crystal & space group & system & functional & remark & result \\
\hline
Al$_{3}$Sc (scandium trialuminide) & Pm$\bar{3}$m & $\mathrm{F_{i}}$-$\mathrm{V_{Sc}}$ & RPBE + defect scattering theory & not checked against measurements & residual resistivity increase per at.% of defects, dilute limit 21.6 μΩ cm per at.% \\
PdSi (palladium monosilicide) & Pnma & one excess Cl atom, in a Si site, the original Si pushed off it & LAK + defect scattering theory & not checked against measurements; less reliable, as a host atom has left its site & Δρ$_{0}$,avg/c in the dilute limit 51.9 μΩ cm per at.% \\
TiSi$_{2}$ (titanium disilicide) & Cmcm & one excess P atom, in a Si site, the original Si pushed off it & LAK + defect scattering theory & not checked against measurements; less reliable, as a host atom has left its site & Δρ$_{0}$,avg/c in the dilute limit 55.8 μΩ cm per at.% \\
Ni$_{2}$Al$_{3}$ & P$\bar{3}$m1 & O at a vacancy of Ni near Ni on Al's site, substituting one 2d Al atom & r²SCAN + defect scattering theory & not checked against measurements; another form has nearly the same energy & Δρ$_{0}$,avg/c in the dilute limit 38.1 μΩ cm per at.%; dilute-limit defect resistivity per at.% for current along a 30.1 μΩ cm per at.%; Δρ$_{0}$,c per at.% in the dilute limit 54.1 μΩ cm per at.% \\
Mo$_{3}$Si (trimolybdenum silicide) & Pm$\bar{3}$n & one excess Mo atom, in a Si site, the original Si pushed off it & r²SCAN + defect scattering theory & not checked against measurements; less reliable, as a host atom has left its site & residual resistivity increase per at.% of defects, dilute limit 48.8 μΩ cm per at.% \\
Os2Al3 & I4/mmm & O at a vacancy of Os near Os on Al's site, replacing one 4e Al atom & PBEsol + defect scattering theory & not checked against measurements; spin-orbit coupling would change it & Δρ$_{0}$,avg/c in the dilute limit 77.7 μΩ cm per at.% \\
Al5W & P6322 & interstitial N next to a vacancy of W & RPBE + defect scattering theory & not checked against measurements; only the initial slope, as a whole at.% may add far less & Δρ$_{0}$,avg/c in the dilute limit 114 μΩ cm per at.% \\
Ni$_{3}$Si (trinickel silicide) & Pm$\bar{3}$m & $\mathrm{C_{i}}$-$\mathrm{V_{Ni}}$ & LAK + defect scattering theory & not checked against measurements; may not be converged with the cell's size & residual resistivity increase per at.% of defects, dilute limit 48.1 μΩ cm per at.% \\
Ir (iridium) & Fm$\bar{3}$m & $\mathrm{C_{i}}$-$\mathrm{V_{Ir}}$ & RPBE + defect scattering theory & - & residual resistivity increase per at.% of defects, dilute limit 5.38 μΩ cm per at.% \\
Al$_{3}$Ta (tantalum trialuminide) & I4/mmm & $\mathrm{C_{i}}$-$\mathrm{V_{Al}}$, V_Al on the 2b site, D0₂₂ type & RPBE + defect scattering theory & not checked against measurements; only the initial slope, as a whole at.% may add far less; spin-orbit coupling would change it & Δρ$_{0}$,avg/c in the dilute limit 33.0 μΩ cm per at.% \\
AuAl$_{2}$ (purple plague) & Fm$\bar{3}$m & $\mathrm{Cl_{i}}$, forcing a single Au atom off its regular site & r²SCAN + defect scattering theory & not checked against measurements; less reliable, as a host atom has left its site; spin-orbit coupling would change it & residual resistivity increase per at.% of defects, dilute limit 19.8 μΩ cm per at.% \\
LiAl (lithium aluminide) & Fd$\bar{3}$m & O_Li-derived rearranged defect & r²SCAN + defect scattering theory & not checked against measurements; a host atom left its site as it relaxed & residual resistivity increase per at.% of defects, dilute limit 117 μΩ cm per at.% \\
Ti$_{5}$Si$_{3}$ (pentatitanium trisilicide) & P6$_{3}$/mcm & $\mathrm{C_{i}}$-$\mathrm{V_{Ti}}$, Ti(6g) vacancy & LAK + defect scattering theory & not checked against measurements; only the initial slope, as a whole at.% may add far less; probably only metastable against splitting into two defects & Δρ$_{0}$,avg/c in the dilute limit 104 μΩ cm per at.% \\
Ni$_{2}$Si (dinickel silicide) & Pnma & $\mathrm{C_{i}}$-$\mathrm{V_{Ni}}$, Ni vacancy at Wyckoff 4c, nearest Si neighbor at 2.32 Å & PBEsol + defect scattering theory & not checked against measurements & Δρ$_{0}$,avg/c in the dilute limit 24.7 μΩ cm per at.% \\
Al$_{2}$Ca & Fd$\bar{3}$m & $\mathrm{N_{i}}$-$\mathrm{V_{Ca}}$ & LAK + defect scattering theory & not checked against measurements; a host atom left its site as it relaxed & residual resistivity increase per at.% of defects, dilute limit 20.8 μΩ cm per at.% \\
CuAl$_{2}$ (copper dialuminide) & I4/mcm & $\mathrm{O_{i}}$-$\mathrm{V_{Cu}}$ & r²SCAN + defect scattering theory & not checked against measurements & Δρ$_{0}$,avg/c in the dilute limit 11.6 μΩ cm per at.%; dilute-limit defect resistivity per at.% for current along a 12.5 μΩ cm per at.%; Δρ$_{0}$,c per at.% in the dilute limit 9.94 μΩ cm per at.% \\
NiSi$_{2}$ (nickel disilicide) & Fm$\bar{3}$m & Cl at a vacancy of Si near Si on Ni's site & r²SCAN + defect scattering theory & not checked against measurements; the real crystal may never be dilute in its defects & residual resistivity increase per at.% of defects, dilute limit 37.8 μΩ cm per at.% \\
RuAl (ruthenium aluminide) & Pm$\bar{3}$m & $\mathrm{N_{i}}$-$\mathrm{V_{Ru}}$ & PBEsol + defect scattering theory & not checked against measurements & residual resistivity increase per at.% of defects, dilute limit 10.1 μΩ cm per at.% \\
Al4Ca & I4/mmm & interstitial O next to a vacancy of Al, vacancy on the 4d Al site & r²SCAN + defect scattering theory & not checked against measurements & Δρ$_{0}$,avg/c in the dilute limit 37.0 μΩ cm per at.%; dilute-limit defect resistivity per at.% for current along a 22.5 μΩ cm per at.%; Δρ$_{0}$,c per at.% in the dilute limit 66.0 μΩ cm per at.% \\
ZrSi$_{2}$ (zirconium disilicide) & Cmcm & $\mathrm{C_{i}}$-$\mathrm{V_{Zr}}$ & LAK + defect scattering theory & not checked against measurements & Δρ$_{0}$,avg/c in the dilute limit 83.9 μΩ cm per at.% \\
HfSi & Pnma & added Hf atom, having taken the site of one Si, which it pushed off & r²SCAN + defect scattering theory & not checked against measurements; only the initial slope, as a whole at.% may add far less; less reliable, as a host atom has left its site; spin-orbit coupling would change it & Δρ$_{0}$,avg/c in the dilute limit 124 μΩ cm per at.%; dilute-limit defect resistivity per at.% for current along a 121 μΩ cm per at.%; dilute-limit defect resistivity per at.% for current along b 112 μΩ cm per at.%; Δρ$_{0}$,c per at.% in the dilute limit 140 μΩ cm per at.% \\
IrAl & Pm-3m & O at a vacancy of Ir near Ir on Al's site & RPBE + defect scattering theory & not checked against measurements; spin-orbit coupling would change it & residual resistivity increase per at.% of defects, dilute limit 101 μΩ cm per at.% \\
TiSi & Pnma & interstitial H next to a vacancy of Ti & RPBE + defect scattering theory & not checked against measurements; only the initial slope, as a whole at.% may add far less & Δρ$_{0}$,avg/c in the dilute limit 94.4 μΩ cm per at.% \\
Al3V & I4/mmm & interstitial C next to a vacancy of Al, vacancy on the 2b Al site, D022 structure & LAK + defect scattering theory & not checked against measurements; only the initial slope, as a whole at.% may add far less; may not be converged with the k-points & Δρ$_{0}$,avg/c in the dilute limit 97.6 μΩ cm per at.% \\